Calculated properties

formula; case; method; remark; quadrupole coupling C_Q of ⁶⁷Zn [MHz]
InGaZnO4 (amorphous); "Zn atom (bonded to 4 O and 1 H; to 5 O without the defect; 1.93 Å from the defect) at an O vacancy holding one H (charge -1; as H on metal; the missing O was bonded to 2 In and 2 Zn; nearest metals In at 2.0 Å, Zn at 2.0 Å, In at 2.5 Å, Zn at 2.8 Å and Ga at 3.6 Å)"; LAK on r²SCAN geometries; "such values missed their lab check; a learned potential made the glass; it may ionize in a larger cell; metals trap two of the electrons, and in HSE06 such forms are almost never as stable as charge +1; the sign means little, as η is near 1"; 22.7